Computed values

cerium copper sulfide Ce2CuS4 (space group I4/mmm)
functional: PBEsol
formation energy from the elements: -1.4 eV/atom

Ga4Al2P5Sb (space group Cm), -0.8% biaxial strain in the (010) plane
functional: PBEsol
computed minimum direct energy gap: 0.664 eV